HfBe2 in P6/mmm by r²SCAN => nearest neighbours (Be–Be) 2.18 Å, nearest neighbours (Hf–Be) 2.70 Å
tetragonal Pt2Cu9Au in P4/mmm by r²SCAN => nearest neighbours (Cu–Cu) 2.60 Å, nearest neighbours (Pt–Cu) 2.60 Å, nearest neighbours (Cu–Au) 2.62 Å